r²SCAN+rVV10 predicts that a neutral Fe interstitial in CaFeOSe (Pnma) (32-atom cell, from the pure elements) (remark: doubtful: it includes the strain energy of another functional's geometry) has a defect formation energy of 3.46 eV.